Calculated properties

* Ta4Co5Sb5 (I-4), Fe substituting for Co (7-fold site), 1 in 10: PBEsol net spin moment of the cell 1 μB, largest spin moment on one atom 0.809 μB